| crystal | symmetry | case | theory | remark | result |
|---|---|---|---|---|---|
| monoclinic Ca<sub>2</sub>Pd<sub>2</sub>Al<sub>2</sub>SiGe | Pm, no. 6 | superlattice with a 2 + 2 repeat | r2SCAN meta-GGA | - | density 4.485 g/cm³; mean distance to the nearest neighbour 2.634 Å; lattice constant a 7.219 Å; lattice constant b 4.257 Å; lattice constant c 11.15 Å; β of the conventional cell 104.6 ° |
| NiO<sub>2</sub> | - | 2D sheet, bilayer, 180° twist, O on top of O | HISS | - | calculated band gap 3.61 eV |
| monoclinic MgSiN<sub>2</sub> | Cm, no. 8 | - | GGA-PBEsol | doubtful | hole mass (harmonic mean over directions) 1.286 m_e |
| monoclinic BaPbZn<sub>2</sub>Sb<sub>2</sub>F<sub>2</sub> | P2<sub>1</sub>/m, no. 11 | superlattice with a 2 + 2 repeat | optPBE-vdW | doubtful: it includes the strain energy of another functional's geometry | energy of formation -1.41 eV per atom |
| orthorhombic Hf<sub>4</sub>C<sub>3</sub>S | Cmmm, no. 65 | - | revTPSS | doubtful: it includes the strain energy of another functional's geometry | energy of formation -1.19 eV per atom |
| tetragonal MgHgCd<sub>2</sub>Se<sub>4</sub> | I-4, no. 82 | superlattice with a 1 + 1 repeat | rSCAN | - | volume 28.4 Å³ per atom |
| orthorhombic LiNaTa<sub>2</sub>Se<sub>6</sub> | Amm2, no. 38 | - | HSE06@PBE | - | calculated band gap 1.91 eV |
| cubic Zr<sub>6</sub>CdIn | F4<sub>1</sub>32, no. 210 | superlattice with a 2 + 2 repeat | r2SCAN meta-GGA | - | energy of formation -0.21 eV per atom |